HSE predicts that Hf4NbMoC6 (C2/m) (remark: doubtful: the cell and its end members may not have kept one structure) has a mixing enthalpy with respect to P-3m1 Hf2NbC3 and P-3m1 Hf2MoC3 of 3.593 meV per atom.